GaN (gallium(III) nitride), substitutional lithium impurity at the gallium site (Li_Ga), charge 0, spin 1, about Cs symmetry, nucleus: Ga with 4 N at 1.91 to 1.96 Å, 3.84 Å from the atom with the most spin, mean of 2 alike by DD-PBE0 on HSE06 geometries (remark: the isotropic part lacks core polarization) -> isotropic hf interaction constant a of ⁶⁹Ga -7.29 MHz, anisotropic part (A∥ − a_iso)/2 of the ⁶⁹Ga hyperfine interaction 0.79 MHz